substitutional S on one Si site 1.9 Å below the Si-terminated NbSi₂(101̄2) surface; rev-vdW-DF2; height of S above the clean surface's top atoms: -1.71 Å; displacement of S from the lattice site: 0.21 Å; distance from S to the nearest Nb: 2.48 Å; distance from S to the nearest Si: 2.51 Å; Bader charge of S: -1.04 e; largest displacement of a host atom: 0.37 Å